{"formula": "CaGe4O9", "sg": "C2, #5", "xc": "r²SCAN", "elastic stiffness constant C11 [GPa]": 188, "elastic stiffness constant C12 [GPa]": 80.0, "elastic stiffness constant C13 [GPa]": 99.6, "elastic stiffness constant C22 [GPa]": 184, "elastic stiffness constant C23 [GPa]": 94.0, "elastic stiffness constant C33 [GPa]": 255}
{"formula": "C6H6AgNO4", "sg": "P21/c, #14", "xc": "r2SCAN+rVV10", "elastic stiffness constant C46 [GPa]": -9.1}
{"formula": "Ba3Al2As4", "sg": "C2/c, #15", "xc": "r2SCAN+rVV10", "elastic stiffness constant C11 [GPa]": 79.3, "elastic stiffness constant C12 [GPa]": 21.8, "elastic stiffness constant C13 [GPa]": 33.6, "elastic stiffness constant C22 [GPa]": 102, "elastic stiffness constant C23 [GPa]": 25.1, "elastic stiffness constant C33 [GPa]": 63.8}
{"formula": "SrCaGaSn", "sg": "Amm2", "xc": "r²SCAN", "elastic stiffness constant C11 [GPa]": 87.2, "elastic stiffness constant C12 [GPa]": 18.7, "elastic stiffness constant C13 [GPa]": 17.8, "elastic stiffness constant C22 [GPa]": 70.9, "elastic stiffness constant C23 [GPa]": 19.4, "elastic stiffness constant C33 [GPa]": 73.1}
{"formula": "Ba2TaO3N", "sg": "Immm, #71", "xc": "r²SCAN", "elastic stiffness constant C44 [GPa]": 40.4, "elastic stiffness constant C55 [GPa]": 39.5, "elastic stiffness constant C66 [GPa]": 90.2}
{"formula": "ScRuRhSi2", "sg": "I-4m2", "xc": "r²SCAN", "elastic stiffness constant C11 [GPa]": 294, "elastic stiffness constant C12 [GPa]": 140, "elastic stiffness constant C13 [GPa]": 108, "elastic stiffness constant C33 [GPa]": 293, "elastic stiffness constant C44 [GPa]": 69.8, "elastic stiffness constant C66 [GPa]": 133}
{"formula": "Ca3LaIr2", "sg": "C2/m, #12", "xc": "r²SCAN", "elastic stiffness constant C46 [GPa]": -1.9}
{"formula": "PtSbS4", "sg": "C2/m", "xc": "r2SCAN+rVV10", "elastic stiffness constant C44 [GPa]": 32.6, "elastic stiffness constant C55 [GPa]": 13.4, "elastic stiffness constant C66 [GPa]": 8.8, "elastic stiffness constant C15 [GPa]": -3.4, "elastic stiffness constant C25 [GPa]": -1.9, "elastic stiffness constant C35 [GPa]": -11.1}
{"formula": "HgZnTe2", "sg": "Pna21, #33", "xc": "r2SCAN+rVV10", "elastic stiffness constant C44 [GPa]": 15.0, "elastic stiffness constant C55 [GPa]": 14.9, "elastic stiffness constant C66 [GPa]": 17.3}
{"formula": "Y2AuP2O", "sg": "C2/m, #12", "xc": "r²SCAN", "remark": "elastically unstable", "elastic stiffness constant C46 [GPa]": -31.8}
{"formula": "CaRuZn", "sg": "Imma, #74", "xc": "r²SCAN", "elastic stiffness constant C44 [GPa]": 61.9, "elastic stiffness constant C55 [GPa]": 47.6, "elastic stiffness constant C66 [GPa]": 40.2}
{"formula": "Sc2NiP2", "sg": "P63/mmc, #194", "xc": "r²SCAN", "elastic stiffness constant C11 [GPa]": 228, "elastic stiffness constant C12 [GPa]": 103, "elastic stiffness constant C13 [GPa]": 87.5, "elastic stiffness constant C33 [GPa]": 152, "elastic stiffness constant C44 [GPa]": 74.1}
{"formula": "Cu7Ag", "sg": "Cmmm, #65", "xc": "r²SCAN", "elastic stiffness constant C44 [GPa]": 83.5, "elastic stiffness constant C55 [GPa]": 34.5, "elastic stiffness constant C66 [GPa]": 82.7}
{"formula": "AgCN4H4", "sg": "P-1, #2", "xc": "r2SCAN+rVV10", "elastic stiffness constant C24 [GPa]": -1.3, "elastic stiffness constant C25 [GPa]": -2.4, "elastic stiffness constant C26 [GPa]": 2.8, "elastic stiffness constant C34 [GPa]": 1.2, "elastic stiffness constant C35 [GPa]": 0.6, "elastic stiffness constant C36 [GPa]": -0.4}
{"formula": "LaPd2SnSb", "sg": "P4/nmm, #129", "xc": "r²SCAN", "elastic stiffness constant C11 [GPa]": 147, "elastic stiffness constant C12 [GPa]": 63.5, "elastic stiffness constant C13 [GPa]": 88.6, "elastic stiffness constant C33 [GPa]": 137, "elastic stiffness constant C66 [GPa]": 32.8}
{"formula": "C9H14CdKN3O10", "sg": "P-1, #2", "xc": "r2SCAN+rVV10", "elastic stiffness constant C11 [GPa]": 32.6, "elastic stiffness constant C12 [GPa]": 24.8, "elastic stiffness constant C13 [GPa]": 23.5, "elastic stiffness constant C22 [GPa]": 49.0, "elastic stiffness constant C23 [GPa]": 35.5, "elastic stiffness constant C33 [GPa]": 66.3}